Mo6CoAg in Pm-3, No. 200, neutral Ag_Co defect, periodic cell with 32 atoms by PBEsol => electronic DOS in a window of about ±0.4 eV centered on the Fermi energy 0.997 states/eV per atom, spin polarization ratio near the Fermi energy -3.16 %
Ti3SiCN in P-3m1 by HSE06 => electronic DOS in a window of about ±0.4 eV centered on the Fermi energy 0.251 states/eV per atom
Pd9ZnBi2 in P4/mmm, neutral Zn-on-Bi antisite, 24-atom cell by PBEsol => electronic DOS in a window of about ±0.4 eV centered on the Fermi energy 0.672 states/eV per atom
IrRh6Zn in P4/mmm, No. 123, Ag_Rh defect (next to 4 Ir and 8 Rh), substituted fraction x = 1/24 by HSE06 => electronic DOS in a window of about ±0.4 eV centered on the Fermi energy 0.615 states/eV per atom